DFT (r2SCAN) run on Pt5GaBi in No. 123 finished: imaginary part of the interband dielectric function at 0.5 eV = 61, imaginary part of the interband dielectric function at 0.75 eV = 63, imaginary part of the interband dielectric function at 1 eV = 54, imaginary part of the interband dielectric function at 1.25 eV = 66, imaginary part of the interband dielectric function at 1.5 eV = 48, imaginary part of the interband dielectric function at 2 eV = 32
DFT (r2SCAN) run on YIrB in No. 187 finished: imaginary part of the interband dielectric function at 3 eV = 14, imaginary part of the interband dielectric function at 5 eV = 7.6
DFT (r2SCAN) run on SrAgSi in P-6m2 finished: imaginary part of the interband dielectric function at 0.5 eV = 2.1, imaginary part of the interband dielectric function at 0.75 eV = 4.1, imaginary part of the interband dielectric function at 1 eV = 17, imaginary part of the interband dielectric function at 1.25 eV = 15, imaginary part of the interband dielectric function at 1.5 eV = 15, imaginary part of the interband dielectric function at 2 eV = 13
DFT (r2SCAN) run on Y4Ag3Al in No. 123 finished: imaginary part of the interband dielectric function at 0.5 eV = 75, imaginary part of the interband dielectric function at 0.75 eV = 48, imaginary part of the interband dielectric function at 1 eV = 21, imaginary part of the interband dielectric function at 1.25 eV = 19, imaginary part of the interband dielectric function at 1.5 eV = 16, imaginary part of the interband dielectric function at 2 eV = 13